Computed values

Crystal  Theory  Remark  Result
glassy Sn-Mg-Ga-O (cation ratio Sn:Mg:Ga = 75:17:8)  r2SCAN+rVV10  a learned potential made the glass  density 6.082 g/cm³; Young's modulus 125 GPa; mean coordination of the cations 5.65; mean bond length 2.052 Å; formation energy -1.92 eV/atom
glassy B0.529C0.114N0.357:H (30 at.% H, density 2.038 g/cm³)  r2SCAN  a learned potential made the glass  static dielectric constant 6.11
glassy Si35.7B4O25.9N34.4  r2SCAN with HSE06's shift  a learned potential made the glass  calculated Tauc gap 4.89 eV; refractive index at 633 nm 1.816
amorphous Si30Ge18Te36Se16  r2SCAN with HSE06's shift  a learned potential made the glass  refractive index at 1550 nm 3.186